First-principles data

Calculations on substitutional Pd on the Pt site in Ir$_{3}$Pt (P4/mmm, No. 123) (1 out of 8) with SevenNet-l3i5 (machine-learned potential) yield a ΔE$_{sub}$ of 0.08 eV. Calculations on C substituting for N in Ti4SnSiN2 (P-6m2) (1 in 8) with vdW-DF3-opt1 (remark: doubtful: it includes the strain energy of another functional's geometry) yield a ΔE$_{sub}$ of 1.66 eV. Calculations on Pb substituting for Sc in thortveitite-type Sc2Ge2O7 (C2/m) (1 in 6) with DFT-HSE06 yield a ΔE$_{sub}$ of 7.83 eV. With DFT-r2SCAN, we obtain for substitutional Cs on the Ba site in BaPd$_{5}$ (P6/mmm, No. 191) (1 out of 6) a ΔE$_{sub}$ of 3.14 eV. Calculations on Te substituting for As (next to 3 Ga and 1 In) in In3GaPAs3 (P3m1) (1 in 12) with DFT-r2SCAN (remark: doubtful) yield a ΔE$_{sub}$ of 0.56 eV. Calculations on substitutional P on the Te site (site 4 of 5) in ordered PtS$_{0.4}$Se$_{0.6}$Te (P3m1, No. 156) (1 out of 15) with HSE06+D3(BJ) yield a ΔE$_{sub}$ of 0.46 eV. With rev-vdW-DF2, we obtain for substitutional Sn on the Ti site (site 3 of 4) in HfTi$_{4}$C$_{2}$N$_{3}$ (R3m, No. 160) (1 out of 16) (remark: doubtful: it includes the strain energy of another functional's geometry) a ΔE$_{sub}$ of 7.11 eV. Calculations on substitutional S on the Cl site in Ba$_{3}$SiCl$_{2}$ (Immm, No. 71) (1 out of 10) with DFT-PBEsol (remark: doubtful: it relaxed to a cell whose proportions differ from the given one's by over 8%) yield a ΔE$_{sub}$ of 0.15 eV. With OFR2, we obtain for substitutional Sb on the S site in TaSnS$_{2}$Se$_{2}$ (P-3m1, No. 164) (1 out of 8) (remark: doubtful: it includes the strain energy of another functional's geometry) a ΔE$_{sub}$ of 2.08 eV. Calculations on Ga substituting for Si in Fe2Al3Si (Fd-3m) (1 in 4) with AM05 (remark: doubtful: it includes the strain energy of another functional's geometry) yield a ΔE$_{sub}$ of 1.12 eV. Calculations on Fe substituting for Pt (site 2 of 4) in Pt9Sn2Sb (P4/mmm) (1 in 18) with DFT-r2SCAN (remark: doubtful) yield a ΔE$_{sub}$ of 0.57 eV. With r²SCAN+D3(BJ), we obtain for substitutional Se on the S site (site 1 of 2) in SrCa$_{5}$S$_{6}$ (C2/m, No. 12) (1 out of 18) a ΔE$_{sub}$ of 0.47 eV. With OFR2, we obtain for substitutional Co on the Ni site in ZrNi$_{2}$In$_{5}$ (C2/m, No. 12) (1 out of 8) (remark: doubtful: it includes the strain energy of another functional's geometry) a ΔE$_{sub}$ of 0.60 eV. With PET-OMat-S (machine-learned potential), we obtain for Ga substituting for Sn in AgSn2 (I4/mmm) (1 in 18) (remark: doubtful: it relaxed to a cell whose proportions differ from the given one's by over 8%) a ΔE$_{sub}$ of 0.15 eV. With DFT-r2SCAN, we obtain for substitutional Ge on the Ga site in BaGa$_{2}$O$_{4}$ (Ama2, No. 40) (1 out of 12) a ΔE$_{sub}$ of 2.26 eV. Calculations on substitutional W on the Mo site (8-fold site) in V$_{4}$Mo$_{3}$Co (P4/mmm, No. 123) (1 out of 12) with DFT-PBEsol yield a ΔE$_{sub}$ of 0.08 eV.